Computed values

| compound | space group | system | method | remark | result |
|---|---|---|---|---|---|
| Al₅Ag | P1, #1 | keeping the MgAl₅ lattice | MS-B86bl | doubtful | density of states within about 0.2 eV of the Fermi level 0.413 states/eV per atom |
| NiTaGe | P-62m, #189 | - | PBEsol | - | density of states within about 0.2 eV of the Fermi level 0.754 states/eV per atom; shear modulus (Hill average) 99.11 GPa; Young's modulus (Hill average) 257.7 GPa; elastic constant C11 326.7 GPa; elastic constant C12 143.5 GPa; elastic constant C13 171.8 GPa |
| Ag₅Sr | P6/mmm, #191 | -1.5% equibiaxial strain in (11-20) | r²SCAN | - | density of states within about 0.2 eV of the Fermi level 0.397 states/eV per atom; energy relative to the unstrained cell 3.189 meV/atom; mean in-plane stress, positive in tension -1.529 GPa |
| W₃SSe₅ | P3m1, #156 | - | rev-vdW-DF2 | - | density of states within about 0.2 eV of the Fermi level 0.418 states/eV per atom |
| Ti5InAl4 | P4/mmm | - | PBEsol | - | density of states within about 0.2 eV of the Fermi level 0.869 states/eV per atom; shear modulus (Hill average) 68.30 GPa; Young's modulus (Hill average) 171.8 GPa; elastic constant C11 209.2 GPa; elastic constant C12 60.09 GPa; elastic constant C13 90.39 GPa |
| NbTaC | P31m, #157 | - | GAM | - | density of states within about 0.2 eV of the Fermi level 0.391 states/eV per atom |
| Al₃CuAgLa | P-6m2, #187 | keeping the LaAgCuZn₃ lattice | LAK | - | density of states within about 0.2 eV of the Fermi level 0.239 states/eV per atom |
| AlZnPdRh | P4mm, #99 | - | HISS | - | density of states within about 0.2 eV of the Fermi level 0.197 states/eV per atom; mean Fermi velocity 8.510 10⁵ m/s |
| NiNb | Cmcm, #63 | - | r²SCAN | - | density of states within about 0.2 eV of the Fermi level 1.033 states/eV per atom; mean Fermi velocity 2.752 10⁵ m/s; Drude plasma energy (mean over directions) 4.335 eV; resistivity times mean free path, ρλ (mean over directions) 8.275 10⁻¹⁶ Ω m² |
| RuHfSc₄ | P4/mmm, #123 | - | HSE06 | - | density of states within about 0.2 eV of the Fermi level 0.570 states/eV per atom; shear modulus (Hill average) 49.14 GPa; Young's modulus (Hill average) 122.4 GPa; elastic constant C11 187.4 GPa; elastic constant C12 21.21 GPa; elastic constant C13 51.71 GPa |
| WV₄Ta | F-43m, #216 | - | LDA | - | density of states within about 0.2 eV of the Fermi level 0.411 states/eV per atom |
| ZrHf₂Mg₂ | I4/mmm, #139 | - | HSE06 | - | density of states within about 0.2 eV of the Fermi level 0.625 states/eV per atom |